DFT results

crystal; symmetry; case; functional; remark; enthalpy of formation [eV per atom]
intermetallic MnFeCo₆Ga₄; Cmmm, No. 65; 2/2 superlattice; PET-OMat-S (machine-learned potential); -; -0.22
intermetallic CdHfPd₂; Fm3̄m, No. 225; -; r²SCAN; -; -0.62
ordered Mo₁.₅W₁.₅Ge; R3̄, No. 148; 2/2 superlattice; GGA-PBEsol; -; -0.05
intermetallic TaRhCuNi₃; R3m, No. 160; -; OFR2; doubtful: it includes the strain energy of another functional's geometry; -0.25
ScHf2As; Cmcm; -; HSE; -; -0.73
Hf₂Zr₂C₃S; Cmm2, No. 35; 2/2 superlattice; GGA-PBEsol; -; -1.11
intermetallic PtAg₃; Pm3̄m, No. 221; -; rSCAN; -; -0.02
Ca4Pt4AlCd; Pmmm; 1 + 1 superlattice; r²SCAN; -; -0.96
intermetallic Hf₂CrCd; P4/mmm, No. 123; -; HSE; -; 0.23
L12-ordered CoPt₃; -; -; GGA-PBEsol; -; -0.05
ordered Hf₀.₅Zr₀.₅SeTe; P3m1, No. 156; 1/1 superlattice; rev-vdW-DF2; -; -1.10
intermetallic WNiRh; C2/m, No. 12; 2/2 superlattice; WC; doubtful: it includes the strain energy of another functional's geometry; -0.15